Compound & Functional & Remark & Result \\
\hline
barium titanate/lead titanate (substrate: SrTiO3(001)) & a dielectric-dependent hybrid + spin-orbit coupling & - & valence band discontinuity ΔE_v (positive if higher in the first layer) -0.886 eV; calculated E_g(first layer) 3.203 eV; calculated E_g(second layer) 2.410 eV \\
PbZr0.75Sn0.25O3/BiInO3 on PbZr0.75Sn0.25O3(001) & a dielectric-dependent hybrid + spin-orbit coupling & - & valence band discontinuity ΔE_v (positive if higher in the first layer) -0.031 eV; calculated E_g(first layer) 3.600 eV; calculated E_g(second layer) 3.398 eV \\
β-(Al0.25Ga0.75)2O3/β-Al0.5In0.25Ga1.25O3 (substrate: β-Al0.5In0.25Ga1.25O3(−201)) & a dielectric-dependent hybrid + spin-orbit coupling & this method failed a lab check: barrier for holes & valence band discontinuity ΔE_v (positive if higher in the first layer) -0.147 eV \\
Y0.5Bi0.5Sc0.5In0.5O3/AgTaO3 on AgTaO3(001) & a dielectric-dependent hybrid + spin-orbit coupling & - & valence band discontinuity ΔE_v (positive if higher in the first layer) 0.359 eV; calculated E_g(first layer) 4.333 eV; calculated E_g(second layer) 3.324 eV \\
In0.25Al0.6875Ga0.0625N/Al0.25Ga0.75N on GaN(10−10) & HSE06 + spin-orbit coupling & this method failed a lab check: barrier for holes & valence band discontinuity ΔE_v (positive if higher in the first layer) -0.141 eV \\
AlGaN (Al content 62.5%)/AlGaN (Al content 6.25%) (substrate: GaN(0001)) & HSE06 + spin-orbit coupling & this method failed a lab check: barrier for holes & valence band discontinuity ΔE_v (positive if higher in the first layer) -0.304 eV \\
Sr0.5Pb0.5Zr0.75Sn0.25O3/Ca0.5Pb0.5HfO3 (substrate: BaHf0.75Ti0.25O3(001)) & a dielectric-dependent hybrid + spin-orbit coupling & - & valence band discontinuity ΔE_v (positive if higher in the first layer) -0.217 eV; calculated E_g(first layer) 4.456 eV; calculated E_g(second layer) 4.431 eV \\
potassium niobate/K0.5Ag0.5NbO3 (substrate: SrTiO3(001)) & a dielectric-dependent hybrid + spin-orbit coupling & - & valence band discontinuity ΔE_v (positive if higher in the first layer) -0.515 eV; calculated E_g(first layer) 2.983 eV; calculated E_g(second layer) 2.588 eV \\